Compound	System	Theory	Remark	Result
a-InGaZnO₄ model prepared by cooling at 3 K/ps	O atom (bonded to 1 In, 1 Ga and 1 Zn; 3.65 Å from the defect) at an O vacancy (charge +2; the missing O was bonded to 1 In and 1 Ga; nearest metals In at 2.3 Å, Zn at 2.9 Å, Ga at 3.1 Å, In at 3.2 Å and In at 3.3 Å)	LAK on r2SCAN geometries	such values missed their lab check; a learned potential made the glass; includes a lasting rearrangement of the glass	C_Q(¹⁷O) -3.12 MHz
clean (0001) surface of β-Si₃N₄	N atom (bonded to 2 C and Hf) of intact adsorbed Hf(NEtMe)4, coverage 0.67 per nm²	HSE06 ΔSCF on r2SCAN+rVV10 geometries	not checked against measurements; the surface is metastable, as it has a lower form; partly dissociated, with a bond stretched by over 18%	nitrogen 1s core-level shift (CLS) from the N site with 2 C and one Hf as nearest neighbours in an isolated Hf(NEtMe)4 molecule 0.48 eV
wurtzite ZnS with 25% Mg on the cation sublattice	stress-free, one quasi-random Zn36Mg12S48 cell	HSE06 hybrid DFT	not checked against measurements	basal-plane static dielectric constant at fixed strain 7.65; c-axis static dielectric constant, strain-clamped 8.16; ε∞,⊥ 4.70; ε∞ parallel to c 4.79
F/NiSi(010) with Ni/Si termination, F present as an atomic layer	axes b < a < c, 5.2 F atoms/nm²	BEEF-vdW on rescaled rev-vdW-DF2 geometries	the same calculation in rev-vdW-DF2 missed its lab check on pure metals	reaction energy per F atom for HF(g) → F* + ½ H₂(g), negative if exothermic -1.59 eV
subsurface interstitial S under the Sc-terminated ScSi(010) surface	axes c < a < b, 1.7 S atoms/nm², most stable site up to 2.15 Å deep	rev-vdW-DF2	run without spin, though it may be magnetic; metastable, as a structure with a displaced host atom lies over 1 eV lower	S vibrational frequency (lowest of three modes, frozen lattice) 300 cm⁻¹; middle of the three vibrational frequencies of S (host atoms fixed) 339 cm⁻¹; ν_max(S) (highest of 3 modes, fixed host) 389 cm⁻¹
amorphous In-Ga mixed oxide with a molar In-to-Ga ratio of 3:1	O atom (bonded to 4 In; 2.60 Å from the defect) at an O vacancy with one H 3.2 Å away (charge -1; as H on metal; the missing O was bonded to 4 In; the metals nearest to the vacant site are In at 1.8 Å, In at 1.8 Å, In at 2.4 Å, In at 3.8 Å and In at 3.8 Å)	r2SCAN meta-GGA	such values missed their lab check; a learned potential made the glass; metals trap two of the electrons, and in HSE06 such forms are almost never as stable as charge +1	C_Q(¹⁷O) -1.66 MHz; quadrupolar asymmetry parameter ηQ 0.40
the aqueous cleavage of the Si-O bond of Si(CH3)(OH)2-OSiH3 (a cluster model of a low-k organosilicate) by OH⁻	1 further explicit water, etchant at 1 mol/L, associative path	LC-ωPBE-D3(BJ)/SMD//B3LYP-D4	this method missed its lab check; with so few waters the separated reactants lie too high, so the etchant seems too reactive	ΔG(separated reactants → reactant complex) at 25 °C -20.0 kJ mol⁻¹; relative Gibbs energy of TS1 (Si-O bond forming and H transfer, 25 °C, separated reactants taken as zero) 35.7 kJ mol⁻¹; ΔG(INT) vs. separated reactants (adduct, 25 °C) 7.3 kJ mol⁻¹; Gibbs energy of the Si–O cleavage transition state (TS2) at 25 °C measured from the reactants at infinite separation 12.5 kJ mol⁻¹; Gibbs free energy of the product complex relative to the separated reactants at 25 °C -23.2 kJ mol⁻¹
amorphous Nb2O5	reaction Nb-O + CH3OH → Nb-OCH3 + H-O of one molecule with one Nb-O bond, at one 1.83 Å bond picked as typical, with the attacked Nb bonded to 5 O, and the leaving O to 2 Nb at an angle of 136° to the bond	rev-vdW-DF2 on r2SCAN+rVV10 geometries	barely checked against measurements; a learned potential made the glass; other bonds change too; probably about 0.2 eV too low, to judge by coupled cluster on molecules; the search is unsure in glasses with a metal; the attacked bond doesn't fully break; includes a lasting rearrangement of the glass; the search may have missed a lower form	transition state energy ETS (referenced to the free gas and pristine glass) 0.69 eV
gaseous Si2Br6	name: hexabromodisilane	G0W0@ωB97X-D3(BJ)//ωB97X-D3(BJ)	not checked against measurements	binding energy of occupied level 11 counted down from the HOMO, degenerate levels counted once 24.5 eV; binding energy of occupied level 12 counted down from the HOMO, degenerate levels counted once 25.4 eV
an As dangling bond (backed by one As, one Ga and one In) near the interface of Al2O3 on As-terminated In0.5Ga0.5As(001)	1.3 Å into the In0.5Ga0.5As from interface 1, the upper As-terminated (001) face of In0.5Ga0.5As against Al2O3, total charge 0, reaction: among the atoms of As• + HCl, a step that breaks Al-O and Cl-H and forms As-H, Al-Cl, O-Al, O-Al, Al-O and Al-Cl	RPBE	one path at one site in one model; a more direct path may be much lower; may include a change elsewhere in the stack; not checked against measurements	activation energy of the reverse reaction 2.08 eV
Cl diffusion along the Σ11 (113)[1-10] symmetric tilt grain boundary in bcc Mo	-	RPBE	the same calculation in r2SCAN missed its lab check	energy difference between substitutional Cl and the most stable state of Cl there 0.37 eV; energy of the Cl interstitial/interstitialcy relative to the lowest-energy Cl configuration there 0.00 eV
interstitial chlorine in amorphous indium gallium oxide (In:Ga = 1:2)	mean over sites, Fermi level at the conduction band minimum, against ½Cl2	DD-PBE0	a learned potential made the glass; not checked against measurements	energy required to form the defect in charge state -1 -1.05 eV
amorphous ZnSnO3	reaction Sn-O + H2 → Sn-H + H-O of one molecule with one Sn-O bond, at one 1.96 Å bond picked for a low transition state, with the attacked Sn bonded to 5 O, and the leaving O to 2 Zn and 1 Sn at angles of 104° and 124° to the bond	rev-vdW-DF2 on r2SCAN+rVV10 geometries	the same calculation in r2SCAN+rVV10 missed its lab check on reaction energies; a learned potential made the glass; the search is unsure in glasses with a metal; reducing the cations instead may be far more favourable; the attacked bond doesn't fully break; the energy may include a settling of the glass	reaction energy relative to the gas-phase molecule and the pristine glass (negative = exothermic) 0.37 eV
m-HfO₂	tungsten interstitial defect, in its lowest form at each charge	HSE06 hybrid DFT	not checked against measurements	variation in defect formation energy with Fermi level at the top of the valence band, charge state +2, isotropic volume change of -1.5% 256 meV; variation in defect formation energy with Fermi level at the top of the valence band, charge state +2, isotropic volume change of +1.5% -278 meV; change in defect formation energy at -2% biaxial strain in the (001) plane for charge state +2, with the Fermi level at the VBM 231 meV; change in defect formation energy at +2% biaxial strain in the (001) plane for charge state +2, with the Fermi level at the VBM -330 meV; change in defect formation energy at -1% strain under uniaxial stress along [100], charge state +2, Fermi level at the VBM 15 meV; change in defect formation energy at +1% strain under uniaxial stress along [100], charge state +2, Fermi level at the VBM -17 meV
the reaction N2O* → NO* + N* on Ru(0001) precovered with 5.9 CH3 per nm²	1.02 nm² cell	harmonic transition-state theory on optB88-vdW//rev-vdW-DF2	the same calculation in rev-vdW-DF2 missed its lab check on clean surfaces' barriers	lg(k_fwd/s⁻¹) at 200 °C 9.8; lg(k_fwd/s⁻¹) at 300 °C 10.2; lg(k_fwd/s⁻¹) at 400 °C 10.5; 300 °C reverse rate constant per site at unit coverages, log10(k/s⁻¹) -7.0; log10 of the reactive sticking probability at 300 °C, assuming no blocking by the layer 0.0
polar o-phase (Pca21) ZrO₂ (001) film with 6 layers of metal ions and vacuum on both sides	polar axis c, 1×2 cell, with 2 × (OH⁻ added on the positive face and H⁺ added on the negative face), doped with 1 Be for Zr and 1 O vacancy per 53 Å² cell, dopants in the outermost cation layer at the polarization's positive face	LDA on r2SCAN+rVV10 geometries	not checked against measurements; includes a lasting rearrangement of the host; sensitive to the arrangement of H	change in E_vac(positive polar face) − E_vac(negative polar face) due to doping 0.16 eV
one F atom replacing one O atom in amorphous In-Ga-Zn oxide (In:Ga:Zn atomic ratio 10:1:1)	mean over 3 sites with 3 In around the replaced O	HSE06 hybrid DFT	a learned potential made the glass; not checked against measurements; the sites that gave a value needn't be typical; some of the neutral vacancies are shallow in r2SCAN, and may ionise in a larger cell	Fermi level, counted upwards from the conduction band minimum, at which the ion takes two electrons and parts into a neutral O vacancy and a distant ion (charge +1) 0.82 eV
hydroxylated α-quartz SiO₂(0001) (9.7 geminal OH/nm²)	C atom (in C4H12N, which has no bond to the surface; bonded to 3 H and C; one of 2 alike) of reacted HNEt2 (turned into C4H12N (with H from the slab, with no bond to the surface)), coverage 0.70 per nm²	HSE06 ΔSCF on r2SCAN+rVV10 geometries	not checked against measurements; other products may be lower	core-level C 1s binding-energy shift (relative to C bonded to 3 H and C in gaseous HNEt2) 0.49 eV
cleavage of CH₃ from Si(CH₃)₃(OC(CF₃)(CHC(CF₃)(O))) to form Si(CH₃)₂(OC(CF₃)(CHC(CF₃)(O))) on Cu(111) (reactant and both products adsorbed)	-	optB88-vdW//rev-vdW-DF2	not checked against measurements	surface reaction energy ΔE, each adsorbate in its own cell 0.82 eV
amorphous Ga-Zn mixed oxide with a molar Ga-to-Zn ratio of 1:1	O atom (neighbours Ga at 1.82 Å (which has 4 O), Zn at 1.89 Å (3 O), Ga at 1.91 Å (4 O); 2.81 Å from the defect) at an O vacancy (charge 0; the missing O was bonded to 2 Ga and 1 Zn; nearest metals Zn at 1.4 Å, Ga at 1.7 Å, Ga at 3.0 Å, Ga at 3.1 Å and Ga at 3.4 Å), 1 eV broadening, energy scale calibrated to ZnO's measured peak	LAK with a full core hole on r2SCAN geometries	not checked against measurements; a learned potential made the glass	σ_peak (O K-edge absorption, 1st of 4 peaks) 0.78 Mb; cross section at the 2nd of 4 maxima in the O K-edge NEXAFS 0.91 Mb; peak absorption cross section σ_peak at the oxygen K edge (3rd peak out of 4) 1.00 Mb; O K-edge absorption cross section at the 4th of 4 peaks 0.37 Mb
gaseous Si(vinyl)2	name: divinylsilicon	binary-encounter-Bethe (BEB) theory on G0W0 levels//ωB97X-D3(BJ)	this method missed its lab check	peak total electron-impact ionisation cross-section 14.5 Å²
amorphous In-Ga-Zn oxide (In:Ga:Zn = 1:2:1)	O atom (bonded to 1 In and 2 Ga; 3.89 Å from the defect) at interstitial H (charge +1; as a hydroxyl; nearest metals Zn at 2.2 Å, Zn at 2.6 Å, Ga at 2.7 Å, Ga at 2.8 Å and In at 2.9 Å)	LAK on r2SCAN geometries	such values missed their lab check; a learned potential made the glass	C_Q(¹⁷O) 5.59 MHz
gaseous ZnMe(dmae)	name: (2-dimethylaminoethoxo)(methyl)zinc	G0W0@ωB97X-D3(BJ)//ωB97X-D3(BJ)	-	binding energy of occupied level 1 counted down from the HOMO, degenerate levels counted once 9.0 eV
amorphous In-Ga mixed oxide with a molar In-to-Ga ratio of 2:1	In atom (bonded to 5 O; to 6 O without the defect; 2.24 Å from the defect) at an O vacancy (charge 0; the missing O was bonded to 3 In; nearest metals In at 1.7 Å, In at 2.0 Å, In at 2.2 Å, In at 3.2 Å and In at 3.3 Å)	r2SCAN meta-GGA	such values missed their lab check, which had only other elements; a learned potential made the glass; the sign means little, as η is near 1	C_Q(¹¹⁵In) -226 MHz; quadrupolar asymmetry parameter ηQ 0.90